With PBEsol ΔSCF on r2SCAN+rVV10 geometries, we obtain for a Cl atom (bonded to Ga of the surface) of reacted Si2Cl6 (split into Cl5Si2 (on O) and Cl (on Ga)) on amorphous InGaZnO₄ with a surface OH density of 6.9 nm⁻² (surface coverage 0.86 nm⁻²) (remark: not checked against measurements; one small patch, and a learned potential made the glass; the surface is metastable, as it has a lower form; other products may be lower) a core-level Cl 2p3/2 binding-energy shift (relative to Cl bonded to Si in gaseous Si2Cl6) of -2.94 eV.

Calculations on Zr on Al's site in alpha-Al2O3 (R-3c) (charge -1, spin 1, about C3 symmetry, nucleus: Al with 6 O at 1.84 to 1.97 Å, 4.76 Å from the atom with the most spin, mean of 3 alike) with DD-PBE0 on HSE06 geometries (remark: the isotropic part lacks core polarization) yield an isotropic ²⁷Al hyperfine coupling a of 2.46 MHz and an axial ²⁷Al hyperfine coupling b (A∥ = a + 2b) of 0.25 MHz.

With r2SCAN molecular dynamics, we obtain for a lattice N atom given an initial recoil energy in silicon nitride (single run in a 182-atom β-Si₃N₄ supercell at 0 K, primary knock-on atom on a threefold axis with 3 Si nearest neighbours, launched with 32.6 eV roughly 3° off [11-20], 22° from head-on with one of them, on a line missing the N atom 4.8 Å ahead by 0.2 Å) a kinetic energy of the struck atom (at 25.7 fs) of 2.63 eV, a kinetic energy of the struck atom (at 39.37 fs) of 0.26 eV, a kinetic energy of the struck atom (at 58.36 fs) of 1.89 eV, a kinetic energy of the struck atom (at 87.66 fs) of 0.80 eV, a kinetic energy of the struck atom (at 129.71 fs) of 0.18 eV and a kinetic energy of the struck atom (at 195.67 fs) of 0.10 eV.

With r2SCAN+rVV10, we obtain for a freestanding (010)-oriented monoclinic HfO₂ (P21/c) thin film with a thickness of 6 cation layers (bare slab, in-plane cell relaxed, areas from the unrelaxed cell) (remark: this method missed its lab check) a change from the bulk in the spacing between cation layers 1 and 2 (counted from the surface, mean of both faces) of -7.1 %, a change from the bulk in the spacing between cation layers 2 and 3 (counted from the surface, mean of both faces) of 2.7 % and a change from the bulk in the spacing between cation layers 3 and 4 (counted from the surface, mean of both faces) of 0.1 %.

With DFT (r2SCAN), we obtain for the metal atom (of those within 4 Å) whose 1s level changes most at interstitial H (charge +1) in amorphous ternary oxide containing indium and zinc in a mole ratio of 1 to 5 (remark: such values missed their lab check; a learned potential made the glass; most sites include a lasting rearrangement of the glass) a size of the quadrupole coupling C_Q of ⁶⁷Zn (mean over 7 sites where that is Zn) of 20.7 MHz, a size of the quadrupole coupling C_Q of ⁶⁷Zn (lowest of 7 sites where that is Zn) of 11.3 MHz, a size of the quadrupole coupling C_Q of ⁶⁷Zn (highest of 7 sites where that is Zn) of 50.1 MHz and a scatter (1σ) of the size of the quadrupole coupling C_Q of ⁶⁷Zn (over 7 sites where that is Zn) of 13.2 MHz.

With r2SCAN+rVV10, we obtain for the reaction Ru(tmm)(CO)3 → Ru(tmm)(CO)3* (between the inhibitors; Ru(tmm)(CO)3 = tricarbonyl(trimethylenemethane)ruthenium) at a full inhibitor layer of butanal (bound by butanal → C4H7O* + ½ H2; 4.0 per nm²), less one molecule per cell, on clean (110) surface of tungsten (1.48 nm² supercell) (remark: not checked against measurements; the inhibitors move aside, over an unknown barrier) a reaction energy (from the separated reactants to the adsorbed products) of -2.45 eV.

Calculations on the formation of Mo(NH₂)* and CO* from Mo(NH₂)(CO)* on the Mo/N-terminated (001) facet of β-phase Mo₂N with RPBE//rev-vdW-DF2 (remark: this method puts whole depositions too far uphill) yield a reaction energy (each species adsorbed separately) of 0.50 eV.

Calculations on randomly placed Cu atoms on Al sites in Cu3Al (Pmmn) (6.2 per 100 lattice sites, or 25% of the Al sites) with r2SCAN on PBEsol geometries yield a rough share of the projected density of states at the Fermi level (on Al) of 8 % and a rough share of the projected density of states at the Fermi level (on Cu) of 93 %.